Calculations on an O atom (bonded to 3 Ga; 3.97 Å from the defect) at an O vacancy (charge 0; the missing O was bonded to 1 Ga and 2 Zn; nearest metals Zn at 1.7 Å, Ga at 1.9 Å, Zn at 2.5 Å, Zn at 3.3 Å and Ga at 3.8 Å) in low-density amorphous InGaZnO4 (5.53 g/cm³) with LAK on r2SCAN geometries (remark: such values missed their lab check; a learned potential made the glass; it may ionize in a larger cell) yield a quadrupole coupling C_Q of ¹⁷O of 4.25 MHz.

With HSE06 on r2SCAN geometries, we obtain for an O atom (bonded to 3 In and 1 Zn at 1.99 to 2.17 Å) in amorphous InZnO_x (In/Zn = 1/2) (defect-free, quenched sample 1) (remark: such values missed their lab check; a learned potential made the glass) a quadrupole coupling C_Q of ¹⁷O of 2.26 MHz.

With r²SCAN, we obtain for an O atom (of a hydroxyl; neighbours Zn at 2.02 Å (which has 4 O), Ga at 2.03 Å (5 O), In at 2.30 Å (6 O); H at 0.971 Å; 0.97 Å from the defect) at interstitial H (charge +1; as a hydroxyl; nearest metals Ga at 2.4 Å, In at 2.5 Å, Ga at 2.5 Å, Zn at 2.6 Å and Ga at 2.9 Å) in non-crystalline In–Ga–Zn oxide with [In]:[Ga]:[Zn] = 2:2:1 (remark: such values missed their lab check; a learned potential made the glass) a quadrupole coupling C_Q of ¹⁷O of -5.68 MHz and a field-gradient asymmetry η of 0.48.

With LAK on r2SCAN geometries, we obtain for an O atom (bonded to 2 Ga; 3.90 Å from the defect) at an O vacancy holding one H (charge -1; as H on metal; the missing O was bonded to 3 Ga; nearest metals Ga at 1.7 Å, Ga at 1.8 Å, Ga at 2.5 Å, Ga at 3.0 Å and Ga at 3.7 Å) in amorphous-phase Ga2O3 (remark: such values missed their lab check; a learned potential made the glass; metals trap two of the electrons, and in HSE06 such forms are almost never as stable as charge +1; the sign means little, as η is near 1) a quadrupole coupling C_Q of ¹⁷O of -4.73 MHz.